Simulation summary

Compound  System  Method  Remark  Result
gaseous TiF2(NH2)  name: amidodifluorotitanium  G0W0@ωB97X-D3(BJ)//ωB97X-D3(BJ)  not checked against measurements  binding energy of occupied level 1, counted from the highest, with levels of like energy grouped 8.5 eV; binding energy of occupied level 2, counted from the highest, with levels of like energy grouped 10.6 eV; binding energy of occupied level 3, counted from the highest, with levels of like energy grouped 13.7 eV; binding energy of occupied level 4, counted from the highest, with levels of like energy grouped 14.6 eV; binding energy of occupied level 5, counted from the highest, with levels of like energy grouped 14.9 eV; binding energy of occupied level 6, counted from the highest, with levels of like energy grouped 15.2 eV
SiH4* on Si-terminated NbSi2(10-12) precovered by N(CH3)2* at 3.9 nm⁻²  lateral cell area: 1.53 nm²  rev-vdW-DF2  the layer rearranges into a higher form than its reference, and a lower one may exist; it may split as it lands  nearest-neighbour Si_ads–Nb_surf distance 2.63 Å; shortest Si_ads–Si_surf distance 2.72 Å; nearest-neighbour H_ads–Nb_surf distance 1.86 Å; maximum Si–H bond distance in the adsorbate 1.83 Å